r2SCAN+rVV10 run on α-cristobalite SiO2(101) with a single-silanol density of 4.9 nm⁻², gain peak (mostly the O-H stretch of OH bonded to Si) in the infrared difference spectrum (after less before, reacting groups only, field normal to the surface, 20 cm-1 line width) of the step O-HfI3* + NH3 → O-HfI2(NH2)* + HI (earlier: HfI4 binds at O-H and loses I as HI), supercell cross-section 1.6 nm² (remark: such values missed their lab check in r2SCAN+rVV10; the product may have lower forms) finished: ω_harm = 3826 cm⁻¹